First-principles data

r2SCAN with independent particles and HSE06's gap gives NiSr2H4 in No. 15 (gap: HSE06, wavelength: 480, thickness: 500) a spread in the absorption edge across light polarizations of 0.21 eV, an optical absorption coefficient α at 480 nm of 19.87 per μm, a photovoltaic efficiency limit for an absorber thickness of 500 nm of 24.1 % and an ion-clamped dielectric constant within the independent-particle approximation (IPA) of 5.44. r2SCAN with independent particles and HSE06's gap gives NaSrP in P-62m (gap: HSE06, wavelength: 589, thickness: 500) a spread in the absorption edge across light polarizations of 0.42 eV, an optical absorption coefficient α at 589 nm of 1.65 per μm, a photovoltaic efficiency limit for an absorber thickness of 500 nm of 20.8 % and an ion-clamped dielectric constant within the independent-particle approximation (IPA) of 6.80.